* two H at a single O vacancy site in amorphous In Ga oxide with In and Ga in the atomic ratio 1:5: HSE06 hybrid DFT (remark: a learned potential made the glass; not checked against measurements) standard deviation among sites of the lowest barrier to a single H jump between cations, q = 0 0.38 eV, standard deviation across sites of the minimum single-step activation energy for 2 M–H → M–H + OH (M = metal, q = 0) 0.37 eV, standard deviation among sites of the lowest energy barrier for two metal-bonded hydrogen atoms to combine into H<sub>2</sub> in a single hop (charge 0) 0.29 eV
* the gas-phase dissociation SiH2(iPr)⁺ → SiH(iPr)⁺ + H: ωB97M-V//ωB97X-D3(BJ) (remark: not checked against measurements) reaction energy for dissociation at 0 K 3.83 eV
* gaseous BBr3(CO): PBE0-D3(BJ) distance from the central B to the ligand Br atom 1.982 Å, distance from the central B to the ligand C atom 1.580 Å, IAO net atomic charge on the central boron atom -0.14 e, Q<sub>Bader</sub> of the central B 1.62 e
* aqueous conversion of [HfCl(OH)2(H2O)4]⁺ (pentagonal bipyramidal, singlet) to [HfCl(OH)2(H2O)5]⁺ (dodecahedral, singlet), equation balanced using liquid H2O: ωB97M-V/SMD//B3LYP-D4 with 12 explicit outer waters and a learned potential's vibrations (remark: not checked against measurements; unsure by about 10 kJ/mol) ΔG⦵ at 25 °C 28.0 kJ mol⁻¹
* a-InGaZnO<sub>4</sub> (cooling rate 3 K/ps), H on metal at an O vacancy holding one H (charge -1; with two electrons trapped on metals): r2SCAN meta-GGA (remark: such values missed their lab check, which had only other elements; a learned potential made the glass; some sites may ionize in a larger cell; some sites include a lasting rearrangement of the glass; most sites are probably less stable than at charge +1) arithmetic mean of the ²H C_Q magnitudes at 19 sites 0.061 MHz, lower end of the range of ²H C_Q magnitudes at 19 sites 0.039 MHz, maximum magnitude of the ²H quadrupolar coupling constant C_Q over 19 sites 0.090 MHz, variability (1 SD) in the magnitude of the ²H QCC (C_Q) across 19 sites 0.016 MHz, size of the quadrupole coupling C_Q of ²H (mean over the 3 sites where it's bonded to 1 Ga) 0.085 MHz, size of the quadrupole coupling C_Q of ²H (mean over the 4 sites where it's bonded to 1 Ga and 1 Zn) 0.070 MHz
* surface reaction acac(ads) + O(ads) → CH<sub>3</sub>C(O)CC(CH<sub>3</sub>)O(ads) + OH(ads) on Mo(110), acac: acetylacetonate: optB88-vdW//rev-vdW-DF2 (remark: not checked against measurements) reaction energy with each species adsorbed separately 0.65 eV
* Si(111) terminated with one H per outermost Si atom, etch step (*Si)3SiH + H2(g) → (*Si)2SiH2 + *SiH (H2 breaking the Si-Si back bond), 1.15 nm² supercell: transition-state theory on RPBE//r2SCAN+rVV10 (remark: r2SCAN+rVV10 missed its lab check on barriers) log10 of the rate in s⁻¹ at which a free site reacts over the barrier with the gas at 1 Torr, 25 °C -44.6, log10 of the rate in s⁻¹ at which a free site reacts over the barrier with the gas at 1 Torr, 250 °C -23.6, log10 of the rate in s⁻¹ at which a free site reacts over the barrier with the gas at 1 Torr, 600 °C -12.5
* gas-phase dissociative electron attachment e⁻ + PGMEA → CH3OCH2CH(CH3)OCO⁻ + CH3, parent molecule: 1-methoxy-2-propyl acetate: r2SCAN-D4//ωB97X-D3(BJ) (remark: not checked against measurements) thermodynamic threshold (T = 0 K) 2.41 eV
* hydroxylated monoclinic ZrO2(-111), with 4.5 bridging OH per nm², reaction O-H* + HfCl4 → O-HfCl3* + HCl at a full inhibitor layer of acetylacetone (enol) (bound by Hacac + OH* → C5H7O2* + H2O; 3.0 per nm²), 1.33 nm² cell, gas at 10 Pa: transition-state theory on rev-vdW-DF2//r2SCAN+rVV10 (remark: not checked against measurements; from a constrained structure, not a true saddle; with estimated vibrations) Arrhenius E<sub>a</sub> of the reaction from the adsorbed state at 250 °C 0.80 eV, lg(k/s⁻¹) for the reaction starting from the adsorbed state, 250 °C 4.6, log10 of the reactive uptake coefficient at 250 °C -9.9
* amorphous indium-zinc oxide (1:1 In:Zn), Zn atom (bonded to 4 O; 2.51 Å from the defect) at interstitial H (charge +1; as a hydroxyl; nearest metals In at 2.3 Å, Zn at 2.5 Å, In at 2.6 Å, In at 2.6 Å and In at 2.9 Å): r2SCAN meta-GGA (remark: not checked against measurements; a learned potential made the glass; without the cell's charged background, about 0.2 eV higher per unit of positive charge; with the core hole its sign may differ) initial-state zinc 1s core-electron binding energy minus its mean value in the film without defects 0.38 eV, Zn 1s binding energy shift without final-state effects, relative to the same atom in the absence of the defect 0.17 eV
* rutile MgF2 [P42/mnm], Si on F's site: DD-RSH-CAM (remark: a charge may not be stable; the host's gap may be too wide) ε(+3/+2) − E<sub>v</sub> 8.91 eV, E<sub>c</sub> − ε(+3/+2) 5.29 eV, ε(+2/+1) − E<sub>v</sub> 9.12 eV, E<sub>c</sub> − ε(+2/+1) 5.09 eV
* loss of one H atom from adsorbed CH<sub>3</sub>CH(CH<sub>3</sub>)CH<sub>2</sub>C(CH<sub>3</sub>)CH<sub>3</sub> to the Ru(10-15) surface, leaving CH<sub>3</sub>CH(CH<sub>3</sub>)CHC(CH<sub>3</sub>)CH<sub>3</sub>* and H*: harmonic transition-state theory on rev-vdW-DF2 (remark: this method missed its lab check on barriers) log10(k<sub>1</sub>/s⁻¹), forward step, T = 200 °C 13.0, log10(k<sub>1</sub>/s⁻¹), forward step, T = 300 °C 13.1, log10(k<sub>1</sub>/s⁻¹), forward step, T = 400 °C 13.1, log10 of the reverse rate coefficient in s⁻¹ per surface site at 300 °C, for unit coverages of the reacting species 6.0
* PSG with a 1:8 P:Si atomic ratio (modeled as Si<sub>32</sub>P<sub>4</sub>O<sub>74</sub>), one triplet O2 molecule, bottleneck of one supercell, Si6P1O7 ring, centered 1.99 Å from the nearest atom of the pristine host, shortest guest–host distance 2.48 Å for O···O: PBE0-D3(BJ) on r2SCAN+rVV10 geometries (remark: not checked against measurements; the glass is a bond-switching model; the search can miss sites where the gas takes an electron or reacts) permeation barrier (highest point on the lowest-barrier path through the glass, relative to the free gas) 1.00 eV, energy barrier for diffusion along the easiest path through the glass (highest point minus lowest-energy site) 1.22 eV
* bare, unpassivated (0001) surface of the α polymorph of Al<sub>2</sub>O<sub>3</sub>, C atom (in CH3; bonded to 3 H, and to Al of the surface; one of 2 alike) of reacted GaMe3 (split into CH3Ga (on O) and 2 × CH3 (on Al)), coverage 0.73 × 10¹⁴ cm⁻²: HSE06 ΔSCF on r2SCAN+rVV10 geometries (remark: not checked against measurements; other products may be lower) C 1s core-level shift (CLS) referenced to C with 3 H and one Ga as bonded neighbors in the free TMGa molecule -1.74 eV
* SnO2 (P42/mnm) with Sb on 2.08% of the Sn sites (5.7×10²⁰ cm⁻³), periodic array of neutral dopants, at the undoped r2SCAN lattice, site symmetry mmm: r2SCAN meta-GGA (remark: not checked against measurements) average Sb nearest-neighbor distance 2.003 Å, distance from Sb to its closest neighboring atom 2.000 Å, largest first-shell Sb–neighbor separation 2.005 Å, displacement of the Sb atom from its ideal lattice site 0.00 Å, ⟨d<sub>NN</sub>⟩ of the replaced atom in the pure host 2.064 Å
* otherwise H-covered 4H-SiC(0001) with bilayer steps, reaction BH2* → BH* + H* (decomposition of an adsorbed fragment; the group's H moves to a surface C atom that is two bonds from its site) at two neighbouring atoms of a step's edge (C-BH2 and bare C), 2.62 nm² cell: transition-state theory on ωB97M-V//r2SCAN+rVV10 (remark: r2SCAN+rVV10 missed its lab check on barriers) base-10 logarithm of the barrier-crossing rate constant in s⁻¹ at 1100 °C 8.8, base-10 logarithm of the barrier-crossing rate constant in s⁻¹ at 1350 °C 9.5, base-10 logarithm of the barrier-crossing rate constant in s⁻¹ at 1600 °C 9.9
* gaseous In(PH3), name: (phosphine)indium: ωB97X-D3(BJ) indium–phosphorus distance 2.843 Å
* a shorted capacitor of tetragonal (P4mm) BaTiO3 (001) between Ru-ended RuAl(001) electrodes, 17 cation planes thick, ending in TiO2, CsCl-type RuAl strained to fit the film, abrupt single-domain model, planes counted from the interface that the polarization points away from: r2SCAN+rVV10 (remark: not checked against measurements; the electrode is strained by up to 5.9%) local density of states at the Fermi energy in cation plane 13 0.0038 per eV per cation, local density of states at the Fermi energy in cation plane 14 0.00026 per eV per cation, local density of states at the Fermi energy in cation plane 15 0.026 per eV per cation, local density of states at the Fermi energy in cation plane 16 0.011 per eV per cation, local density of states at the Fermi energy in cation plane 17 0.17 per eV per cation
* second transition state in the aqueous cleavage of the Si-O bond of Si(OH)-O at a corner of the cage Si4O6, whose other corners bear H (a cluster model of SiO2) by acid hydrolysis with H3O⁺, 3 further explicit waters, etchant at 1 mol/L, associative path; at this point: Si-O breaks and 2 H transfers: B3LYP-D4/C-PCM Si-O bond distance (bond to the leaving group) 1.941 Å, magnitude of the unstable-mode frequency 465 1/cm
* rutile TiO2, (111) film strained 25% of the way to the lattice of SnO2, space group C2/c, the ideal rutile cell's axes a ≤ b, single domain at 0 K and fixed strain: DFT-LDA (remark: the same calculation in r2SCAN+rVV10 missed its lab check; its symmetry isn't settled; undoped rutile TiO2 comes out much too soft) average static dielectric constant 640, static out-of-plane permittivity 388, static dielectric tensor component ε<sub>aa</sub> 398, total (electronic + ionic) dielectric constant along b 398, static dielectric constant along c 1110
* amorphous SiO<sub>2</sub> with 4.1 Si-CH<sub>3</sub> groups/nm², O atom (in C5H8O2; bonded to H and C) of reacted acetylacetone (enol) (turned into C6H11O2 (with CH3 from the slab, on Si)), coverage 0.69 × 10¹⁴ cm⁻²: r2SCAN on r2SCAN+rVV10 geometries (remark: one small patch, and a learned potential made the glass; other products may be lower) atoms-in-molecules (AIM) charge on O in the ground state -1.18 e, net Bader charge of the core-ionized oxygen atom, core-hole charge included -0.69 e, gain in QTAIM electron population of the adsorbate due to the core hole (exaggerates the charge transfer) 0.16
* unsupported (011) nanosheet comprising 8 cationic layers of m-HfO<sub>2</sub> (P21/c), surface oxygen replaced by fluorine (2 F per O), 1 O exchanged per side per 37 Å²: LDA on r2SCAN+rVV10 geometries (remark: not checked against measurements) E<sub>surf</sub> (mean of both faces, relative to the crystal and free HF and H2O at 0 K) 0.40 J/m^2, E<sub>form</sub> referenced to monoclinic P21/c bulk and free molecular HF and H<sub>2</sub>O at 0 K 114.8 meV per cation, reaction energy relative to the bare film per O replaced by 2 F, consuming HF and releasing H<sub>2</sub>O (negative if favorable) -3.345 eV, abs(E<sub>vac</sub>(top face) − E<sub>vac</sub>(bottom face)) 0.00 eV
* gaseous Sn(SiMe3)4: PBE0-D3(BJ) permanent electric dipole moment 0.01 D, energy of the highest occupied molecular orbital -6.32 eV, calculated HOMO/LUMO gap, ΔE<sub>H</sub>-L 5.95 eV, zero-point vibrational energy 1170.0 kJ mol⁻¹, S° at T = 298 K 846 J/(mol K), calculated harmonic wavenumber of the strongest IR absorption band 858 1/cm
* amorphous In-Zn oxide (In:Zn = 1:2), Zn atom (with a share of the trapped electrons; neighbours O at 1.96, 2.06 and 2.07 Å; nearest metal In at 2.62 Å; 2.63 Å from the defect) at interstitial H (charge -1; as a hydroxyl; nearest metals Zn at 2.3 Å, Zn at 2.6 Å, Zn at 2.6 Å, Zn at 2.6 Å and Zn at 2.7 Å): r2SCAN meta-GGA (remark: a learned potential made the glass; it may ionize in a larger cell; metals trap two of the electrons, and in HSE06 such forms are almost never as stable as charge +1) gain ΔN<sub>s</sub> in sphere-integrated s-state occupation, referenced to the same atom in the defect-free system 0.06
* an N vacancy near the interface of Si3N4 on the polar faces of GaN, 6.0 Å into the GaN from interface 2, the N face, (000-1), of GaN against Si3N4, total charge +2, reaction: H in the N vacancy → the vacancy + H on a nearby anion: r2SCAN + harmonic transition-state theory (remark: one path at one site in one model; only H's modes are counted; no tunnelling; not checked against measurements) deuterium kinetic isotope effect (k<sub>H</sub>/k<sub>D</sub>) on the forward rate constant at 125 °C 1.1, deuterium kinetic isotope effect (k<sub>H</sub>/k<sub>D</sub>) on the forward rate constant at 400 °C 1.2
* sulfur on Ru sites in the RuAl(110) / Si-terminated 3C-SiC(111) coincidence interface, interfacial solute density of one atom per 1.64 nm², 13:20 surface cells in coincidence at 16.1°, SiC side strained by 0.8% and -1.3%: DFT (PBEsol) (remark: the same calculation in r2SCAN missed its lab check; an idealized interface, with no sites tried inside the SiC) Rice-Wang change in cleavage work per impurity atom (negative when embrittling), impurity left on the RuAl side of the cleaved interface -1.45 eV
* CsCl-type NiAl(110) roughened by a compact island of about half a monolayer of its own atoms, 93 Å² surface cell: r2SCAN meta-GGA (remark: not checked against measurements) share of surface-reflected electrons that conserve k∥ 0.29, proportion of electrons scattered into another band on reflection 0.15
* amorphous In-Ga oxide (In:Ga = 1:2), Ga atom (bonded to 4 O; 4.00 Å from the defect) at an O vacancy holding two H (charge 0; as two H on metals; the missing O was bonded to 4 Ga; nearest metals Ga at 1.6 Å, Ga at 2.1 Å, Ga at 2.3 Å, Ga at 2.3 Å and Ga at 3.2 Å): LAK on r2SCAN geometries (remark: such values missed their lab check; a learned potential made the glass; the sign means little, as η is near 1) NQCC C_Q for Ga-71 -14.4 MHz
* wurtzite gallium nitride, P-H pair (P<sub>N</sub>–H<sub>i</sub>), defect charge of +1: r2SCAN meta-GGA q<sub>Bader</sub>(Ga) for one atom 3.2 Å from the defect center 1.46 e, avg. Bader charge (2 Ga sites, 3.5 Å from defect center) 1.63 e, q<sub>Bader</sub>(N) for one atom 3.8 Å from the defect center -1.63 e, avg. Bader charge (2 N sites, 4.0 Å from defect center) -1.60 e
* gas-phase reaction Sr(C5Me5)2 + H2O → Sr(C5Me5)(OH) + C5Me5H: transition-state theory on ωB97M-V//PBE0-D3(BJ) (remark: not checked against measurements; the saddle lies below the separated products; the reactants first form a complex; the barrier from the reactants' complex may be much higher) log10 of the reaction frequency per molecule (s⁻¹) in 100 Pa of co-reactant at 200 °C 2.7, log10 of the reaction frequency per molecule (s⁻¹) in 100 Pa of co-reactant at 300 °C 2.6, log10 of the reaction frequency per molecule (s⁻¹) in 100 Pa of co-reactant at 400 °C 2.6
* antiparallel-stacked bilayer SnSe<sub>2</sub> (AbC CbA), 1 GPa out-of-plane compression, bottom-to-top site notation, anions capitalized: r2SCAN+rVV10 (remark: not checked against measurements) total energy (enthalpy) minus that of the AbC AcB stacking 148.31 meV per unit cell, vertical distance between the nearest atomic planes of adjacent layers 3.697 Å
* α-Si3N4 [P31c], Br on N's site, on the 6c site with 3 Si neighbours at a mean 1.73 Å: r2SCAN meta-GGA m<sub>loc</sub>(Br), q = -3, PAW-sphere projection 0.03 Bohr magnetons